First-principles data

atomic H adsorbed on Ni-terminated δ-Ni2Si(100) (axes b < a < c) precovered with 22.9 Ni per nm² (in-plane cell area 1.05 nm²) was studied in rev-vdW-DF2, where its shortest bond from adsorbate H to surface Ni equals 1.69 Å.